Simulation summary

| crystal | space group | method | remark | formation energy from the elements [eV/atom] |
|---|---|---|---|---|
| EuAu3Si | P4/nmm, #129 | PBE+U | - | -0.57 |
| Ge4Si3C | Pm, #6 | PET-OMAD-S (machine-learned potential) | - | 0.25 |
| Co4Pd | Cmcm, #63 | SevenNet-l3i5 (machine-learned potential) | - | 0.01 |
| Zr4Al2CN | P-3m1 | revPBE | doubtful: it includes the strain energy of another functional's geometry | -0.85 |